First-principles data

Task: estimate the LAK result for tetragonal AuMo2 [I4/mmm, no. 139] (at 20 gigapascals).
Answer: DOS within ~0.2 eV of EF 0.605 states/eV per atom and ⟨vF⟩ 6.176 10⁵ m/s

Q: What does PBEsol give for cubic NbO [Pm-3m, no. 221] (+2.25% shear deformation between [001] and [110])?
A: The DOS within ~0.2 eV of EF is 0.380 states/eV per atom, the strain energy is 2.203 meV per atom and the shear stress τ is 2.614 GPa.

Task: estimate the PBEsol result for tetragonal InTi [P4/mmm, no. 123].
Answer: DOS within ~0.2 eV of EF 1.269 states/eV per atom and ⟨vF⟩ 2.753 10⁵ m/s

Q: What does PBEsol give for Ta6FeSb2 [P-62m]?
A: The DOS within ~0.2 eV of EF is 0.599 states/eV per atom, the G_Hill is 72.99 GPa, the Young's modulus (Voigt–Reuss–Hill average) is 194.9 GPa, the C11 is 307.7 GPa, the C12 is 164.7 GPa and the C13 is 142.3 GPa.